Calculated properties

## silica (SiO₂) (P6₂22)
PBEsol results
formation energy from the elements: -2.86 eV/atom
lab value: SiO2 (alpha, P3121): formation enthalpy = -910.94 kJ/mol (298 K)